First-principles data

Formula & Space group & Functional & Formation energy [eV per atom] \\
\hline
CaCoNi2Ga4 & R-3m & r²SCAN+rVV10 & -0.38 \\
Ag2Zn4AlGaSe8 & Amm2 & HSE & -0.77 \\
intermetallic Mg2LaPt & Cmcm & PET-OMAD-S (machine-learned potential) & -0.68 \\
Cs2CaZn2SeS3 & Cm & r²SCAN & -1.47 \\